DFT results

We ran LDA+U on barium copper nickel oxide (Ba₂CuNiO₄) (space group C2/m) ((001) plane strained biaxially by -1%) and found that its magnetic moment is 0.12 μB/atom.
We ran DFT-HSE06 on cadmium mercury vanadium oxide (CdHgVO₄) (space group Cm) and found that its magnetic moment is 0.14 μB/atom.
When intermetallic Ni₂AuAg (space group Fm-3m) is calculated with DFT-HSE06, the magnetic moment is 0.40 μB/atom.
We ran rev-vdW-DF2+U on cubic spinel MgV₂O₄ (uniaxially strained by -1.6% along [001]) (remark: not the ground state) and found that its magnetic moment is 0.57 μB/atom.
When intermetallic Mn₂PtSn (space group F-43m) is calculated with WC (remark: not the ground state), the magnetic moment is 1.89 μB/atom.
When Mn2InGa (space group P4/mmm) is calculated with SCAN+rVV10, the magnetic moment is 1.73 μB/atom.
When Heusler MnIr₂Ga is calculated with MS-B86bl, the magnetic moment is 1.01 μB/atom.
When lutetium nickel oxide (Lu₃Ni₂O₆) (space group I4/mmm) (in the La₃Ni₂O₆ lattice) is calculated with DFT-r2SCAN (remark: doubtful), the magnetic moment is 0.12 μB/atom.
We ran optB88-vdW+U on ilmenite-type MnNiO₃ ((0001) plane strained biaxially by -3%) and found that its magnetic moment is 0.20 μB/atom. When unstrained MnNiO3 (ilmenite, R-3) is measured, the saturation moment per atom is 0.14 μB (approximate, per formula unit).
We ran HSE06+D3(BJ) on VZr₂Se₅S (space group Cm) and found that its magnetic moment is 0.11 μB/atom.
We ran DFT-r2SCAN on intermetallic MgCeSn (space group I4/mmm) (ε_biax = +3% in the (100) plane, all other strains zero) and found that its magnetic moment is 0.39 μB/atom.
We ran PBEsol+SOC on dysprosium iron oxide (DyFe₂O₆) (space group P-31m) and found that its magnetic moment is 0.03 μB/atom.
We ran rVV10 on RuNO₂F₆ (space group Cmmm) and found that its magnetic moment is 0.30 μB/atom.
When iron cobalt germanide (Fe₃Co₄Ge) (space group P4/mmm) (at a pressure of 8 GPa) is calculated with DFT (LDA), the magnetic moment is 1.74 μB/atom.
When titanium(III) phosphide (space group P-6m2) is calculated with r2SCAN+SOC, the magnetic moment is 0.42 μB/atom.
When GdSiO (space group C2/m) (+1% uniaxial strain along [11-20]) is calculated with r2SCANh, the magnetic moment is 0.00 μB/atom.
We ran DFT-PBEsol on intermetallic Co₂NiAl (space group P4/mmm) (at a pressure of 6 GPa) and found that its magnetic moment is 0.68 μB/atom.
When intermetallic Ni₈Sn (space group I4/mmm) (ε_biax = +3% in the (001) plane, all other strains zero) is calculated with DFT-HSE06 (remark: doubtful: it relaxed to a cell whose proportions differ from the given one's by over 8%), the magnetic moment is 0.61 μB/atom.
We ran BEEF-vdW on intermetallic Zr₂VMo (space group Fm-3m) (remark: not the ground state) and found that its magnetic moment is 0.75 μB/atom.
When Cd2MnS3 (space group P63mc) (+1% biaxial strain in the (11-20) plane) is calculated with DFT-PBEsol (remark: not the ground state), the magnetic moment is 0.83 μB/atom.
We ran DFT-PBEsol on copper scandium chromium oxide (CuSc₂CrO₆) (space group C2/m) and found that its magnetic moment is 0.11 μB/atom.
We ran r2SCAN+D3(BJ) on 2H-vanadium(IV) sulfide and found that its magnetic moment is 0.32 μB/atom.
When titanium palladium silicide (TiPd₅Si₄) (space group P4/mmm) (in the TiRu₅Si₄ lattice) is calculated with DFT-r2SCAN, the magnetic moment is 0.10 μB/atom.
We ran LDA+U on MnO (space group Cmc21) (-1% biaxial strain in the (001) plane) and found that its magnetic moment is 0.00 μB/atom.